Calculated properties

ordered Hf₀.₅Zr₀.₅O₂ [#7], point defect S_O, on the O sublattice with 2 Hf and 2 Zr neighbours, average bond length 2.19 Å, total magnetization 0 μB for q = +4 and 1 μB for q = +3, in a metastable structure at q = +3 | DD-r2SCAN (remark: it has rearranged away from the named sites; one charge is never the lowest (negative U); an unsure charge correction; such values missed their lab check) | relaxation energy in charge state +4, from the equilibrium geometry of charge state +3: 2.89 eV | relaxation energy in charge state +3, from the equilibrium geometry of charge state +4: 2.18 eV
zinc-blende ZnSe [F-43m], Sn on Zn's site, net spin 1 μB at charge +1 and 0 μB at charge 0 | DD-r2SCAN (remark: such values missed their lab check) | relaxation energy in charge state +1, from the equilibrium geometry of charge state 0: 0.42 eV | Huang-Rhys parameter for charge state +1, from the relaxed geometry of charge state 0: 21 | effective phonon energy at charge +1, +1/0 configuration coordinate: 18 meV | relaxation energy in charge state 0, from the equilibrium geometry of charge state +1: 0.44 eV | Huang-Rhys parameter for charge state 0, from the relaxed geometry of charge state +1: 23 | effective phonon energy at charge 0, +1/0 configuration coordinate: 18 meV
monoclinic zirconium dioxide [#14], point defect C_O, at the O site with 3 Zr neighbors (average distance 2.09 Å), spin moment 1 μB in the +3 charge state and 2 μB in the +2 charge state | DD-r2SCAN (remark: it has rearranged away from the named sites; one charge is never the lowest (negative U); the spin is unsure; from an extrapolated curve; such values missed their lab check) | relaxation energy in charge state +2, from the equilibrium geometry of charge state +3: 3.73 eV
rutile titanium dioxide, point defect Au_Ti, net spin moment of 1 μB for the 0 charge state and 0 μB for the -1, metastable (not ground-state) structure at 0 and -1 | r2SCAN (remark: one charge is never the lowest (negative U); depends on the cell's size; a lower state was found; such values missed their lab check) | relaxation energy in charge state 0, from the equilibrium geometry of charge state -1: 0.90 eV | Huang-Rhys parameter for charge state 0, from the relaxed geometry of charge state -1: 23 | effective phonon energy at charge 0, 0/-1 configuration coordinate: 32 meV | relaxation energy in charge state -1, from the equilibrium geometry of charge state 0: 0.85 eV | Huang-Rhys parameter for charge state -1, from the relaxed geometry of charge state 0: 20 | effective phonon energy at charge -1, 0/-1 configuration coordinate: 35 meV
α-Al2O3 [R-3c], Zn on Al's site next to interstitial H, net spin 1 μB at charge +1 and 0 μB at charge 0 | HISS (remark: such values missed their lab check) | relaxation energy in charge state +1, from the equilibrium geometry of charge state 0: 1.29 eV | Huang-Rhys parameter for charge state +1, from the relaxed geometry of charge state 0: 27 | effective phonon energy at charge +1, +1/0 configuration coordinate: 38 meV | relaxation energy in charge state 0, from the equilibrium geometry of charge state +1: 1.71 eV | Huang-Rhys parameter for charge state 0, from the relaxed geometry of charge state +1: 34 | effective phonon energy at charge 0, +1/0 configuration coordinate: 43 meV
IGZO (InGaZnO₄) [#10], Hᵢ-v_In, cation-ordered structure, In site coordinated by 6 O, average distance 2.19 Å, total magnetic moment 1 μB for q = -1 and 0 μB for q = -2 | DD-r2SCAN (remark: such values missed their lab check) | relaxation energy in charge state -1, from the equilibrium geometry of charge state -2: 1.17 eV | Huang-Rhys parameter for charge state -1, from the relaxed geometry of charge state -2: 37 | effective phonon energy at charge -1, -1/-2 configuration coordinate: 28 meV | relaxation energy in charge state -2, from the equilibrium geometry of charge state -1: 1.29 eV | Huang-Rhys parameter for charge state -2, from the relaxed geometry of charge state -1: 35 | effective phonon energy at charge -2, -1/-2 configuration coordinate: 33 meV
zinc blende gallium phosphide [#216], point defect Ag_Ga, spin-polarized, total moment 2 μB at charge state 0 and 1 μB at charge state -1 | HSE06 (remark: the spin is unsure; such values missed their lab check) | relaxation energy in charge state 0, from the equilibrium geometry of charge state -1: 0.12 eV | Huang-Rhys parameter for charge state 0, from the relaxed geometry of charge state -1: 6.7 | effective phonon energy at charge 0, 0/-1 configuration coordinate: 16 meV | relaxation energy in charge state -1, from the equilibrium geometry of charge state 0: 0.13 eV | Huang-Rhys parameter for charge state -1, from the relaxed geometry of charge state 0: 6.9 | effective phonon energy at charge -1, 0/-1 configuration coordinate: 17 meV
C [Fd-3m], vacancy of C next to interstitial H, net spin 1 μB at charge 0 and 2 μB at charge -1 | r2SCAN (remark: may be a broken-symmetry spin state; such values missed their lab check) | relaxation energy in charge state 0, from the equilibrium geometry of charge state -1: 0.10 eV | Huang-Rhys parameter for charge state 0, from the relaxed geometry of charge state -1: 1.2 | effective phonon energy at charge 0, 0/-1 configuration coordinate: 88 meV | relaxation energy in charge state -1, from the equilibrium geometry of charge state 0: 0.10 eV | Huang-Rhys parameter for charge state -1, from the relaxed geometry of charge state 0: 1.1 | effective phonon energy at charge -1, 0/-1 configuration coordinate: 86 meV
monoclinic hafnia, point defect Feᵢ, spin-polarized, total moment 4 μB at charge state +2 and 3 μB at charge state +1 | DD-r2SCAN (remark: such values missed their lab check) | relaxation energy in charge state +2, from the equilibrium geometry of charge state +1: 0.98 eV | Huang-Rhys parameter for charge state +2, from the relaxed geometry of charge state +1: 22 | effective phonon energy at charge +2, +2/+1 configuration coordinate: 37 meV | relaxation energy in charge state +1, from the equilibrium geometry of charge state +2: 0.95 eV | Huang-Rhys parameter for charge state +1, from the relaxed geometry of charge state +2: 22 | effective phonon energy at charge +1, +2/+1 configuration coordinate: 35 meV
zinc blende gallium arsenide [#216], point defect F_As, spin-polarized, total moment 1 μB at charge state +1 and 0 μB at charge state 0 | DD-r2SCAN (remark: one charge is never the lowest (negative U); it has rearranged away from the named sites; from an extrapolated curve; such values missed their lab check) | relaxation energy in charge state +1, from the equilibrium geometry of charge state 0: 0.69 eV
sphalerite (zinc sulphide), point defect Hᵢ, spin-polarized, total moment 0 μB at charge state +1 and 1 μB at charge state 0 | HISS (remark: a lower electronic state was found; one charge is never the lowest (negative U); such values missed their lab check) | relaxation energy in charge state +1, from the equilibrium geometry of charge state 0: 3.56 eV
diamond cubic silicon [#227], Siᵢ-Ge_Si, spin state with total moment 1 μB for defect charge +1 and 0 μB for defect charge 0, metastable form of the defect at charge +1 | r2SCAN (remark: it has rearranged away from the named sites; one charge is never the lowest (negative U); such values missed their lab check) | relaxation energy in charge state +1, from the equilibrium geometry of charge state 0: 0.25 eV | relaxation energy in charge state 0, from the equilibrium geometry of charge state +1: 0.31 eV
β-gallium(III) oxide [#12], point defect K_Ga, at the Ga site with 6 O neighbors (average distance 2.00 Å), spin moment 0 μB in the 0 charge state and 1 μB in the -1 charge state | HSE06 (remark: a lower electronic state was found; one charge is never the lowest (negative U); from an extrapolated curve; such values missed their lab check) | relaxation energy in charge state -1, from the equilibrium geometry of charge state 0: 4.26 eV | Huang-Rhys parameter for charge state -1, from the relaxed geometry of charge state 0: 120
4H-silicon carbide, Ti_Si-P_C, on the quasi-cubic site of C and the quasi-cubic site of Si, net spin 0 μB at charge +1 and 1 μB at charge 0 | r2SCAN (remark: such values missed their lab check) | relaxation energy in charge state +1, from the equilibrium geometry of charge state 0: 0.33 eV | Huang-Rhys parameter for charge state +1, from the relaxed geometry of charge state 0: 4.8 | effective phonon energy at charge +1, +1/0 configuration coordinate: 59 meV | relaxation energy in charge state 0, from the equilibrium geometry of charge state +1: 0.32 eV | Huang-Rhys parameter for charge state 0, from the relaxed geometry of charge state +1: 4.7 | effective phonon energy at charge 0, +1/0 configuration coordinate: 58 meV
B1 magnesium oxide, point defect Pt_Mg, spin-polarized, total moment 1 μB at charge state -1 and 0 μB at charge state -2 | DD-r2SCAN (remark: such values missed their lab check) | relaxation energy in charge state -1, from the equilibrium geometry of charge state -2: 2.51 eV | relaxation energy in charge state -2, from the equilibrium geometry of charge state -1: 2.23 eV
zinc blende gallium antimonide [#216], point defect O_Sb, spin state with total moment 1 μB for defect charge 0 and 0 μB for defect charge -1, metastable form of the defect at charge -1 | DD-r2SCAN (remark: one charge is never the lowest (negative U); such values missed their lab check) | relaxation energy in charge state 0, from the equilibrium geometry of charge state -1: 0.30 eV | Huang-Rhys parameter for charge state 0, from the relaxed geometry of charge state -1: 29 | effective phonon energy at charge 0, 0/-1 configuration coordinate: 10 meV | relaxation energy in charge state -1, from the equilibrium geometry of charge state 0: 0.21 eV | Huang-Rhys parameter for charge state -1, from the relaxed geometry of charge state 0: 20 | effective phonon energy at charge -1, 0/-1 configuration coordinate: 11 meV
α-quartz SiO2 [P3221], Ge on Si's site next to Sn on Si's site, net spin 0 μB at charge 0 and 1 μB at charge -1 | HISS (remark: the same atoms are lower as another defect; such values missed their lab check) | relaxation energy in charge state 0, from the equilibrium geometry of charge state -1: 2.26 eV | relaxation energy in charge state -1, from the equilibrium geometry of charge state 0: 1.73 eV
ordered GeSe₀.₂₅S₀.₇₅ [#2], point defect Ruᵢ, chemically ordered alloy | HSE06 (remark: a lower state may be missing; a charge may not be stable; unreliable, as a larger cell changes the relaxation energy greatly; this method missed its lab check on levels) | Franck–Condon shift for hole capture at charge 0: 0.32 eV | average phonon energy ⟨ħω⟩ for hole trapping at a defect of charge 0: 24 meV
wurtzite AlN [P63mc], vacancy of Al next to a vacancy of N, net spin 1 μB at charge +3 and 0 μB at charge +2, in a metastable form at charge +2 | r2SCAN (remark: the spin is unsure; may be a broken-symmetry spin state; one charge would lose its carrier to a band; such values missed their lab check) | relaxation energy in charge state +3, from the equilibrium geometry of charge state +2: 0.57 eV | Huang-Rhys parameter for charge state +3, from the relaxed geometry of charge state +2: 8.8 | effective phonon energy at charge +3, +3/+2 configuration coordinate: 53 meV | relaxation energy in charge state +2, from the equilibrium geometry of charge state +3: 0.55 eV | Huang-Rhys parameter for charge state +2, from the relaxed geometry of charge state +3: 8.6 | effective phonon energy at charge +2, +3/+2 configuration coordinate: 52 meV
germanium-I, S_Ge-Ga_Ge, spin-polarized, total moment 1 μB at charge state 0 and 0 μB at charge state -1 | HISS (remark: it has rearranged away from the named sites; such values missed their lab check) | relaxation energy in charge state 0, from the equilibrium geometry of charge state -1: 0.62 eV | relaxation energy in charge state -1, from the equilibrium geometry of charge state 0: 0.31 eV
bixbyite In2O3 [Ia-3], vacancy of In next to interstitial F, on the In site with 6 O neighbours at a mean 2.19 Å, net spin 2 μB at charge 0 and 1 μB at charge -1 | HISS (remark: the same atoms are lower as another defect; one charge is never the lowest (negative U); such values missed their lab check) | relaxation energy in charge state 0, from the equilibrium geometry of charge state -1: 1.65 eV | Huang-Rhys parameter for charge state 0, from the relaxed geometry of charge state -1: 53 | effective phonon energy at charge 0, 0/-1 configuration coordinate: 29 meV | effective phonon energy at charge -1, 0/-1 configuration coordinate: 34 meV
β-Si3N4 [P63/m], C on N's site next to a vacancy of N, on the N site with 3 Si neighbours at a mean 1.73 Å and the N site with 3 Si neighbours at a mean 1.74 Å, net spin 0 μB at charge 0 and 1 μB at charge -1 | DD-r2SCAN (remark: such values missed their lab check) | relaxation energy in charge state 0, from the equilibrium geometry of charge state -1: 1.22 eV | relaxation energy in charge state -1, from the equilibrium geometry of charge state 0: 1.67 eV
rhombohedral perovskite LAO, point defect N_O, spin-polarized, total moment 1 μB at charge state +4 and 0 μB at charge state +3 | HSE06 (remark: it has rearranged away from the named sites; from an extrapolated curve; such values missed their lab check) | relaxation energy in charge state +4, from the equilibrium geometry of charge state +3: 1.32 eV | Huang-Rhys parameter for charge state +4, from the relaxed geometry of charge state +3: 37
boron nitride (BN) [#216], substitutional vanadium impurity at the boron site, spin-polarized, total moment 0 μB at charge state +2 and 1 μB at charge state +1 | r2SCAN (remark: such values missed their lab check) | relaxation energy in charge state +2, from the equilibrium geometry of charge state +1: 0.48 eV | Huang-Rhys parameter for charge state +2, from the relaxed geometry of charge state +1: 4.2 | effective phonon energy at charge +2, +2/+1 configuration coordinate: 101 meV | relaxation energy in charge state +1, from the equilibrium geometry of charge state +2: 0.52 eV | Huang-Rhys parameter for charge state +1, from the relaxed geometry of charge state +2: 4.4 | effective phonon energy at charge +1, +2/+1 configuration coordinate: 107 meV
wurtzite GaN [P63mc], B on Ga's site next to Li on Ga's site, net spin 1 μB at charge +1 and 0 μB at charge 0, in a metastable form at charge 0 | DD-r2SCAN (remark: the same atoms are lower as another defect; such values missed their lab check) | relaxation energy in charge state +1, from the equilibrium geometry of charge state 0: 1.30 eV | Huang-Rhys parameter for charge state +1, from the relaxed geometry of charge state 0: 49 | effective phonon energy at charge +1, +1/0 configuration coordinate: 24 meV | relaxation energy in charge state 0, from the equilibrium geometry of charge state +1: 1.17 eV | Huang-Rhys parameter for charge state 0, from the relaxed geometry of charge state +1: 37 | effective phonon energy at charge 0, +1/0 configuration coordinate: 29 meV
zircon-type ZrSiO₄, point defect v_Si, spin state with total moment 1 μB for defect charge -1 and 0 μB for defect charge -2, metastable form of the defect at charge -2 | DD-r2SCAN (remark: one charge is never the lowest (negative U); such values missed their lab check) | relaxation energy in charge state -1, from the equilibrium geometry of charge state -2: 2.33 eV | relaxation energy in charge state -2, from the equilibrium geometry of charge state -1: 1.81 eV
rutile germania, point defect Ni_Ge, spin-polarized, total moment 1 μB at charge state -1 and 2 μB at charge state -2 | DD-r2SCAN (remark: a lower electronic state was found; such values missed their lab check) | relaxation energy in charge state -1, from the equilibrium geometry of charge state -2: 1.06 eV | Huang-Rhys parameter for charge state -1, from the relaxed geometry of charge state -2: 14 | effective phonon energy at charge -1, -1/-2 configuration coordinate: 68 meV | relaxation energy in charge state -2, from the equilibrium geometry of charge state -1: 1.15 eV | Huang-Rhys parameter for charge state -2, from the relaxed geometry of charge state -1: 16 | effective phonon energy at charge -2, -1/-2 configuration coordinate: 67 meV
ZB indium phosphide, point defect Pd_In, spin-polarized, total moment 2 μB at charge state +1 and 3 μB at charge state 0 | HISS (remark: the same atoms are lower as another defect; the spin is unsure; from an extrapolated curve; such values missed their lab check) | relaxation energy in charge state +1, from the equilibrium geometry of charge state 0: 0.13 eV | Huang-Rhys parameter for charge state +1, from the relaxed geometry of charge state 0: 7.5
hexagonal lanthana, point defect Co_La, spin-polarized, total moment 4 μB at charge state 0 and 3 μB at charge state -1 | r2SCAN (remark: such values missed their lab check) | relaxation energy in charge state 0, from the equilibrium geometry of charge state -1: 1.08 eV | Huang-Rhys parameter for charge state 0, from the relaxed geometry of charge state -1: 26 | effective phonon energy at charge 0, 0/-1 configuration coordinate: 36 meV | relaxation energy in charge state -1, from the equilibrium geometry of charge state 0: 1.06 eV | Huang-Rhys parameter for charge state -1, from the relaxed geometry of charge state 0: 28 | effective phonon energy at charge -1, 0/-1 configuration coordinate: 32 meV
wurtzite zinc oxide, point defect Ni_Zn, spin-polarized, total moment 3 μB at charge state +1 and 2 μB at charge state 0 | HISS (remark: such values missed their lab check) | relaxation energy in charge state +1, from the equilibrium geometry of charge state 0: 1.02 eV | Huang-Rhys parameter for charge state +1, from the relaxed geometry of charge state 0: 17 | effective phonon energy at charge +1, +1/0 configuration coordinate: 57 meV | relaxation energy in charge state 0, from the equilibrium geometry of charge state +1: 1.07 eV | Huang-Rhys parameter for charge state 0, from the relaxed geometry of charge state +1: 19 | effective phonon energy at charge 0, +1/0 configuration coordinate: 53 meV
rutile tin dioxide [#136], point defect Cd_Sn, spin-polarized, total moment 1 μB at charge state -1 and 0 μB at charge state -2 | DD-r2SCAN (remark: such values missed their lab check) | relaxation energy in charge state -1, from the equilibrium geometry of charge state -2: 0.64 eV | Huang-Rhys parameter for charge state -1, from the relaxed geometry of charge state -2: 13 | effective phonon energy at charge -1, -1/-2 configuration coordinate: 40 meV | relaxation energy in charge state -2, from the equilibrium geometry of charge state -1: 0.69 eV | Huang-Rhys parameter for charge state -2, from the relaxed geometry of charge state -1: 13 | effective phonon energy at charge -2, -1/-2 configuration coordinate: 43 meV
CuAu-I ordered In₀.₅Ga₀.₅As [#115], point defect Cr_Ga, spin-polarized, total moment 3 μB at charge state 0 and 4 μB at charge state -1 | DD-r2SCAN (remark: such values missed their lab check) | relaxation energy in charge state 0, from the equilibrium geometry of charge state -1: 0.15 eV | Huang-Rhys parameter for charge state 0, from the relaxed geometry of charge state -1: 12 | effective phonon energy at charge 0, 0/-1 configuration coordinate: 11 meV | relaxation energy in charge state -1, from the equilibrium geometry of charge state 0: 0.14 eV | Huang-Rhys parameter for charge state -1, from the relaxed geometry of charge state 0: 11 | effective phonon energy at charge -1, 0/-1 configuration coordinate: 11 meV